With r²SCAN, we obtain for H in an interstitial position (H_{i}) in Ti3N2 (R-3c, no. 167) a binding energy of a single interstitial H atom of 0.61 eV, a relaxation volume of one H interstitial of 0.4 Å³ and a change in the cell's net magnetic moment due to a single hydrogen interstitial of 0.00 μB.
With r²SCAN, we obtain for interstitial H in Th4PdAg (I422) a binding energy of a single interstitial H atom of 0.61 eV, a relaxation volume of one H interstitial of 3.2 Å³ and a change in the cell's net magnetic moment due to a single hydrogen interstitial of 0.00 μB.
With r²SCAN, we obtain for interstitial H in Y2Rh3Al9 (Cmcm) a binding energy of a single interstitial H atom of 0.38 eV, a relaxation volume of one H interstitial of 0.8 Å³ and a change in the cell's net magnetic moment due to a single hydrogen interstitial of 0.00 μB.
With r²SCAN, we obtain for H in an interstitial position (H_{i}) in Ta4N5 (I4/m, no. 87) a binding energy of a single interstitial H atom of -1.21 eV, a relaxation volume of one H interstitial of 1.7 Å³ and a change in the cell's net magnetic moment due to a single hydrogen interstitial of 0.00 μB.
With r²SCAN, we obtain for H in an interstitial position (H_{i}) in V3B2 (P4/mbm, no. 127) a binding energy of a single interstitial H atom of 0.10 eV, a relaxation volume of one H interstitial of 2.2 Å³ and a change in the cell's net magnetic moment due to a single hydrogen interstitial of 0.00 μB.
With r²SCAN, we obtain for interstitial H in Zr3Mn2Ga6 (Pmmn) a binding energy of a single interstitial H atom of -0.04 eV, a relaxation volume of one H interstitial of 1.3 Å³ and a change in the cell's net magnetic moment due to a single hydrogen interstitial of 0.07 μB.
Calculations on H in an interstitial position (H_{i}) in Nb3AlC2 (P63/mmc, no. 194) with r²SCAN yield a binding energy of a single interstitial H atom of -0.29 eV, a relaxation volume of one H interstitial of 0.6 Å³ and a change in the cell's net magnetic moment due to a single hydrogen interstitial of 0.00 μB.
Calculations on interstitial H in Zr4MoC5 (R-3m) with r²SCAN yield a binding energy of a single interstitial H atom of -0.22 eV, a relaxation volume of one H interstitial of 8.3 Å³ and a change in the cell's net magnetic moment due to a single hydrogen interstitial of 0.00 μB.
With r²SCAN, we obtain for H in an interstitial position (H_{i}) in Zn2SiO4 phase IV (remark: may include the filling of a band) a binding energy of a single interstitial H atom of -1.44 eV.
Calculations on H in an interstitial position (H_{i}) in Ni7Si3 (C2/m, no. 12) with r²SCAN yield a binding energy of a single interstitial H atom of -0.09 eV, a relaxation volume of one H interstitial of 2.5 Å³ and a change in the cell's net magnetic moment due to a single hydrogen interstitial of 0.00 μB.
Calculations on H in an interstitial position (H_{i}) in FeGa4 (Im-3m, no. 229) with r²SCAN yield a binding energy of a single interstitial H atom of -0.70 eV, a relaxation volume of one H interstitial of 3.3 Å³ and a change in the cell's net magnetic moment due to a single hydrogen interstitial of 0.92 μB.
Calculations on H in an interstitial position (H_{i}) in Ca4Ni3(CN)2C (C2/m, no. 12) with r²SCAN yield a binding energy of a single interstitial H atom of 0.37 eV, a relaxation volume of one H interstitial of 4.0 Å³ and a change in the cell's net magnetic moment due to a single hydrogen interstitial of 0.00 μB.